DFT results

r2SCAN+rVV10 predicts that CsRb5H6 (cesium rubidium hydride) (space group #12) has an electron band mass of 0.50 m₀. r2SCAN gives SrCa2RhO5 (strontium calcium rhodium oxide) (space group #71) an electron band mass of 2.80 m₀. r2SCAN gives Gd2S3-type Y2O3 an electron band mass of 0.69 m₀. r2SCAN+U predicts that HgZnCoF6 (mercury zinc cobalt fluoride) (space group #163) has an electron band mass of 0.49 m₀.